Calculated properties

r²SCAN+rVV10 run on hexagonal Zr3IrCoNiAl3 [P-62c] finished: density of states within about 0.4 eV of the Fermi level = 0.495 states/eV per atom
OFR2 run on Hf4Ta4MnFe7 [P-43m] finished: density of states within about 0.4 eV of the Fermi level = 0.591 states/eV per atom, spin polarisation near the Fermi level = 58.91 %, largest spin moment on one atom = 0.862 μB
BLYP run on Pd5Sn [Pmmn], on the lattice of Pd5Al finished: density of states within about 0.4 eV of the Fermi level = 0.660 states/eV per atom
PBEsol run on cubic Cu6GeO8 [Fm-3m], at 6 GPa finished: density of states within about 0.4 eV of the Fermi level = 0.420 states/eV per atom
r2SCAN run on rhombohedral Ge5Si8C [R3m], -2% biaxial strain in the (0001) plane finished: density of states within about 0.4 eV of the Fermi level = 0.070 states/eV per atom, energy relative to the unstrained cell = 11.04 meV/atom, mean in-plane stress, positive in tension = -4.564 GPa
r2SCAN run on Fe3PtPdNi7 [Fmmm], Fmmm order with 100% unlike pairs finished: density of states within about 0.4 eV of the Fermi level = 0.632 states/eV per atom, spin polarisation near the Fermi level = -57.00 %, largest spin moment on one atom = 3.342 μB, energy relative to the Pmm2 order = -2.597 meV/atom
BEEF-vdW run on tetragonal La2CoIr3B4C2 [P42/nnm] finished: density of states within about 0.4 eV of the Fermi level = 0.570 states/eV per atom
PBEsol run on Ta2TiNb12 [I4/m], -0.75% uniaxial strain along [001] finished: density of states within about 0.4 eV of the Fermi level = 1.404 states/eV per atom, energy relative to the unstrained cell = 0.486 meV/atom, uniaxial stress, positive in tension = -1.202 GPa
r2SCAN run on monoclinic AgBi2F8 [C2/m] finished: density of states within about 0.4 eV of the Fermi level = 0.323 states/eV per atom
PBEsol run on trigonal PtNi7Ge4 [P-3m1] finished: density of states within about 0.4 eV of the Fermi level = 0.539 states/eV per atom
r2SCAN run on cubic PtSbS [P213], at 2 GPa finished: density of states within about 0.4 eV of the Fermi level = 0.401 states/eV per atom
PBEsol run on tetragonal Ti4Ag3AuGa8 [I4/mmm] finished: density of states within about 0.4 eV of the Fermi level = 0.455 states/eV per atom
GFN1-xTB (tight binding) run on trigonal Nb4TeS7 [P3m1], +3.38% shear strain between [11-20] and [0001] (remark: doubtful: it relaxed to a cell whose proportions differ from the given one's by over 8%) finished: density of states within about 0.4 eV of the Fermi level = 0.888 states/eV per atom, energy relative to the unstrained cell = -21.96 meV/atom, shear stress = 1.103 GPa
PBEsol run on NiPdIn2 [Pmm2] finished: density of states within about 0.4 eV of the Fermi level = 0.416 states/eV per atom
r²SCAN+rVV10 run on monoclinic AlGa3Sn4Se4 [Pm] finished: density of states within about 0.4 eV of the Fermi level = 0.206 states/eV per atom
vdW-DF2 run on trigonal Ba3CaSn2O9 [P-3m1], -1% biaxial strain in the (10-10) plane finished: density of states within about 0.4 eV of the Fermi level = 0.903 states/eV per atom, energy relative to the unstrained cell = 1.900 meV/atom, mean in-plane stress, positive in tension = -1.713 GPa
TM run on cubic TaS2 [Pa-3] finished: density of states within about 0.4 eV of the Fermi level = 0.882 states/eV per atom
r²SCAN+SOC run on Hf4Se7Te [P3m1], on the lattice of Pt4Se7Te finished: density of states within about 0.4 eV of the Fermi level = 0.177 states/eV per atom
PBEsol run on NbFe6Ge4Si2 [P6/mmm] (remark: doubtful) finished: density of states within about 0.4 eV of the Fermi level = 0.943 states/eV per atom, largest spin moment on one atom = 1.407 μB
PBEsol run on trigonal Al7InAs8 [P-3m1] finished: density of states within about 0.4 eV of the Fermi level = 0.266 states/eV per atom
PBEsol run on rhombohedral Ca2In3MnS8 [R-3m] finished: density of states within about 0.4 eV of the Fermi level = 0.182 states/eV per atom, spin polarisation near the Fermi level = 64.09 %, largest spin moment on one atom = 3.551 μB
r2SCAN run on Ni12AlP3 [P4/mmm] finished: density of states within about 0.4 eV of the Fermi level = 0.735 states/eV per atom, shear modulus (Hill average) = 89.55 GPa, Young's modulus (Hill average) = 236.6 GPa, elastic constant C11 = 317.6 GPa, elastic constant C12 = 173.0 GPa, elastic constant C13 = 172.0 GPa
LDA run on orthorhombic MnAl6 [Cmcm], -2.25% uniaxial strain along [001] finished: density of states within about 0.4 eV of the Fermi level = 0.344 states/eV per atom
PBEsol run on monoclinic Si5Te6 [C2/m], on the lattice of Si5Se6 finished: density of states within about 0.4 eV of the Fermi level = 0.331 states/eV per atom
LDA (VWN) run on trigonal PtZr3Se6Te2 [P3m1], at 4.5 GPa finished: density of states within about 0.4 eV of the Fermi level = 0.288 states/eV per atom
TASK run on TaPtSi [Pnma], +1.5% biaxial strain in the (001) plane, other dimensions held finished: density of states within about 0.4 eV of the Fermi level = 0.453 states/eV per atom
PBEsol run on triclinic TiNiAl4 [P-1] finished: density of states within about 0.4 eV of the Fermi level = 0.530 states/eV per atom, energy relative to the F222 order = -94.07 meV/atom
SOGGA run on NbPd3Ge2 [P63/mmc] finished: density of states within about 0.4 eV of the Fermi level = 0.687 states/eV per atom
r²SCAN+rVV10 run on monoclinic Hf5PbSe8 [C2/m], -1% biaxial strain in the (100) plane finished: density of states within about 0.4 eV of the Fermi level = 0.401 states/eV per atom, energy relative to the unstrained cell = 2.132 meV/atom, mean in-plane stress, positive in tension = -1.510 GPa
HSE06 run on AlGaB4 [Immm] finished: density of states within about 0.4 eV of the Fermi level = 0.114 states/eV per atom
vdW-DF2 run on monoclinic C18H8N4Te2 [C2/m], at 1 GPa finished: density of states within about 0.4 eV of the Fermi level = 0.147 states/eV per atom
r²SCAN+D3(BJ) run on Pt4S5Te3 [Pm], +1.5% shear strain between [100] and [010] finished: density of states within about 0.4 eV of the Fermi level = 0.239 states/eV per atom, energy relative to the unstrained cell = 0.924 meV/atom, shear stress = 0.944 GPa